Calculated properties

DFT (r2SCAN) gives orthorhombic SnRb2O2S (No. 63) an O 2p orbital occupancy per atom of 5.1, an O 2p-band center vs. VBM (occupied states) of -2.07 eV, a S 3p orbital occupancy per atom of 5.1 and a S 3p-band center vs. VBM (occupied states) of -0.83 eV.

DFT (r2SCAN) predicts that Y2Pt3Sn5 (Ibam) has an E_f of -0.70 eV per atom.

DFT (r2SCAN) predicts that cubic intermetallic Zr6Ir7Ga16 (No. 225) has an average Zr Bader charge of 1.43 e, an average Ir Bader charge of -1.63 e and an average Ga Bader charge of 0.18 e.

DFT (r2SCAN) predicts that hexagonal platinum vanadium sulfide (PtVS2) (No. 194) has a G of 75.9 GPa, an E of 194 GPa, a Poisson coefficient of 0.28, a calculated density of 8.30 g cm⁻³, a B of 129 GPa and a universal anisotropy index (5G_V/G_R + K_V/K_R − 6) of 1.5.